DFT results

Cd₅HgS₃Se₃ in P3m1, Zn on the Hg site, on 1 of 4 sublattice sites by r2SCAN => a-axis length 4.241 Å, c lattice constant 20.73 Å, mean dopant-site bond length (CN = 4) 2.471 Å, per-atom volume change ΔV/V_0 -1.094 %
ordered Ge₀.₆₈₇₅Si₀.₃₁₂₅ in P3m1 by r2SCAN => a-axis length 3.947 Å, c lattice constant 25.93 Å
8H-ZnS in P63mc, I substituting for S (site 4 of 4), 3.12% I by r2SCAN => a-axis length 3.826 Å, c lattice constant 25.10 Å, mean dopant-site bond length (CN = 4) 2.861 Å, per-atom volume change ΔV/V_0 1.634 %
MnPd₁₄Cu in P4/mmm by r2SCAN => a-axis length 5.493 Å, c lattice constant 7.806 Å
GaB2 in P6/mmm by r2SCAN => a-axis length 3.056 Å, c lattice constant 3.479 Å, density 5.392 g/cm3, mean NN distance 2.002 Å, avg. distance from Ga to its 12 NNs 2.478 Å
ZrMo₂SiC₄ in P3m1 by r2SCAN => a-axis length 3.429 Å, c lattice constant 10.13 Å, density 5.783 g/cm3, mean NN distance 1.984 Å, minimum nearest-neighbour distance 1.859 Å
ilmenite-type LiNbO₃, Zn on the Nb site, doped with 12.5% zinc by r2SCAN => a-axis length 5.212 Å, c lattice constant 14.10 Å, mean dopant-site bond length (CN = 6) 2.005 Å, per-atom volume change ΔV/V_0 -0.707 %
shcherbinaite (V₂O₅), As on the vanadium site, doped with 25% arsenic by r2SCAN => a-axis length 3.551 Å, length of lattice vector b 11.17 Å, c lattice constant 4.543 Å, mean dopant-site bond length (CN = 5) 1.804 Å, per-atom volume change ΔV/V_0 1.060 %